Computed values

rev-vdW-DF2 predicts that SiHF$_3$* → SiF$_3$* + H* on Ru(0001) (remark: this method missed its lab check; it probably has a faster way to split; no saddle was found on the path) has an E$_a$ along the proposed path (from the adsorbed reactant) of 0.09 eV and a maximum energy along the proposed reaction path, relative to the gas-phase reactant of -0.13 eV. RPBE//rev-vdW-DF2 gives decomposition of adsorbed Al(CH$_3$)$_2$ to adsorbed Al(CH$_3$) and adsorbed CH$_3$ on the Mo(110) surface (remark: no saddle, as the path falls straight to the products) an E$_a$ along the proposed path (from the adsorbed reactant) of 0.11 eV.